Calculated properties

ZrIrPt₂ (space group P4/mmm); DFT-r2SCAN; a 3.968 Å; c lattice constant 4.050 Å
Ga7BAs4Sb4 (space group Amm2), Se substituting for As (site 1 of 3), 1 in 8; DFT-r2SCAN; a 4.126 Å; unit-cell edge length b 8.231 Å; c lattice constant 23.19 Å; average nearest-neighbor distance at the 4-coordinate dopant site 2.587 Å; atomic volume change ΔΩ/Ω0 1.317 %
LaSbO₄ (space group C2/c); DFT-r2SCAN; a 7.200 Å; unit-cell edge length b 11.35 Å; c lattice constant 5.107 Å
Hf2TaNbGe2 (space group Immm); DFT-r2SCAN; a 3.823 Å; unit-cell edge length b 3.880 Å; c lattice constant 14.75 Å; density ρ 11.78 g cm⁻³; average nearest-neighbor distance 2.750 Å; minimum interatomic distance 2.724 Å
Sc4BiSb2 (space group I-42d); DFT-r2SCAN; a 8.772 Å; c lattice constant 8.705 Å
LaRuNiAs₂ (space group P4/nmm); DFT-r2SCAN; a 4.283 Å; c lattice constant 9.596 Å; density ρ 8.460 g cm⁻³; average nearest-neighbor distance 2.579 Å; minimum interatomic distance 2.395 Å
PtCoO₂ (space group R3̄m), Zn_Co, sublattice concentration 1/7; DFT-r2SCAN; a 2.831 Å; c lattice constant 17.92 Å; average nearest-neighbor distance at the 6-coordinate dopant site 2.001 Å; atomic volume change ΔΩ/Ω0 1.372 %
IrNiCu2Al4 (space group Cmm2); DFT-r2SCAN; a 5.145 Å; unit-cell edge length b 7.823 Å; c lattice constant 5.145 Å
BiSF, sheet; DFT-HSE06; a 3.913 Å; vertical distance between the top and bottom atoms 2.497 Å
NbOBrI₂ (space group C2/m); r2SCAN+rVV10; a 14.07 Å; unit-cell edge length b 3.847 Å; c lattice constant 12.17 Å
Ti₅Al₂C₃ MAX phase, Ge_Al, sublattice concentration 1/8; DFT-r2SCAN; a 3.066 Å; c lattice constant 48.20 Å; average nearest-neighbor distance at the 12-coordinate dopant site 2.956 Å; atomic volume change ΔΩ/Ω0 -0.512 %
Ti5ZnGa2 (space group C2/m), Al substituting for Zn, 1 in 4; DFT-r2SCAN; a 5.662 Å; unit-cell edge length b 5.662 Å; c lattice constant 8.407 Å; average nearest-neighbor distance at the 12-coordinate dopant site 2.842 Å; atomic volume change ΔΩ/Ω0 0.420 %
Hf₂Pt₈AlNi₅ (space group Cm), intermediate defect pair; DFT-r2SCAN; a 11.15 Å; unit-cell edge length b 11.16 Å; c lattice constant 7.890 Å; minimum Al–Al separation 3.575 Å
rock-salt TaC (space group Fm3̄m), Na_Ta, sublattice concentration 1/27; DFT-r2SCAN; a 4.466 Å; average nearest-neighbor distance at the 6-coordinate dopant site 2.302 Å; atomic volume change ΔΩ/Ω0 0.252 %
Ga3PAsSb (space group Cmc21); DFT-HSE06; a 4.059 Å; unit-cell edge length b 21.10 Å; c lattice constant 6.689 Å; density ρ 5.064 g cm⁻³; average nearest-neighbor distance 2.432 Å; minimum interatomic distance 2.373 Å
HfFe₅B₂ (space group Immm), Cl_B, 12.5% Cl-doped; DFT-r2SCAN; a 3.219 Å; unit-cell edge length b 6.655 Å; c lattice constant 8.510 Å; average nearest-neighbor distance at the 7-coordinate dopant site 2.366 Å; atomic volume change ΔΩ/Ω0 3.216 %